Simulation summary

- hydroxylated monoclinic HfO2(001), with 7.6 bridging OH per nm², surface O atom (bonded to H and 2 Hf, and to Sn of the adsorbate; 0.1 Å above the adsorbate-free surface's top heavy atom) beside the adsorbed product of the step O-H* + Sn(NMe2)4 → O-Sn(NMe2)3* + HNMe2, coverage 0.95 per nm²: HSE06 ΔSCF on r2SCAN+rVV10 geometries (remark: its lab check passed, but had no case like this; the product may have lower forms) BE(O 1s) relative to E_vac of the surface prior to adsorption (single-line experimental calibration) 537.15 eV, O 1s BE shift from the substrate signal 1.83 eV